First-principles data

bare CoSi2(111), ending in a Si-Co-Si trilayer, C atom (bonded to 3 H and Si; one of 2 alike) of intact adsorbed SiMe2(NMe2)2, coverage 0.91 per nm² by r2SCAN on r2SCAN+rVV10 geometries → Bader charge on C in the ground state -0.78 e, max–min spread in initial-state C 1s chemical shifts among like atoms 0.34 eV
(2×1)-reconstructed Si(100) surface with each dimer atom capped by one F, C atom (bonded to H, N and C; one of 2 alike) of intact adsorbed pyridine, surface coverage 0.85 nm⁻² by r2SCAN on r2SCAN+rVV10 geometries (remark: at best metastable, as a reacted form is lower; less sure, as electrons probably drifted into a level that the hole pulls down) → Q$_{Bader}$ of C (final state, incl. core-hole charge) -0.72 e, gain in QTAIM electron population of the adsorbate due to the core hole (exaggerates the charge transfer) 0.44
bare alpha-Al$_{2}$O$_{3}$ (0001), C atom (bonded to H and 2 C; one of 5 alike) of intact adsorbed aniline, surface coverage 0.73 nm⁻² by r2SCAN on r2SCAN+rVV10 geometries → Bader charge on C in the ground state -0.30 e, Q$_{Bader}$ of C (final state, incl. core-hole charge) -1.37 e, gain in QTAIM electron population of the adsorbate due to the core hole (exaggerates the charge transfer) 0.14, max–min spread in initial-state C 1s chemical shifts among like atoms 0.18 eV
pristine Rh(111), C atom (bonded to 3 H and Si; one of 3 alike) of intact adsorbed SiMe3(OMe), surface coverage 1.01 nm⁻² by r2SCAN on r2SCAN+rVV10 geometries → Bader charge on C in the ground state -0.78 e, Q$_{Bader}$ of C (final state, incl. core-hole charge) -1.45 e, gain in QTAIM electron population of the adsorbate due to the core hole (exaggerates the charge transfer) 0.34, max–min spread in initial-state C 1s chemical shifts among like atoms 0.16 eV